Computed values

compound & symmetry & system & expt. & theory & workfunction [eV] \\
\hline
CoNi & R-3m & (10-10) surface, 3.5 Å film & - & DFT (PBEsol) & 4.8 \\
C54-TiSi$_{2}$ & - & (100) facet, slab thickness = 6.0 Å & TiSi2 (Fddd): work function = 4 eV & DFT (PBEsol) & 4.0 \\